First-principles data

Task: estimate the GGA-PBEsol result for GaAl2N2P in Cm.
Answer: formation energy -0.68 eV/atom